Formula & Symmetry & System & Functional & Remark & Result \\
\hline
β-silicon nitride & - & gold interstitial, charge +1, no free-carrier scattering, 1e20 defects/cm³ & r2SCAN + T-matrix and Boltzmann transport & this method missed its lab check on dopants that give free carriers; the defect's scattering is probably a little low; this method makes the pure crystal's conductivity far too high & lattice thermal conductivity at 300 K (perpendicular to c) 75.7 W/(m K); lattice thermal conductivity at 300 K (along c) 200 W/(m K) \\
wurtzite ZnO & P63mc & Mn on Zn's site, charge +1, 4 unpaired electrons, no free-carrier scattering, 1e20 defects/cm³, averaged over directions & r2SCAN + T-matrix and Boltzmann transport & this method missed its lab check on dopants that give free carriers; leaves out scattering by the defect's spin or reorientation & lattice thermal conductivity at 300 K (with only the defect's mass change) 47.7 W/(m K) \\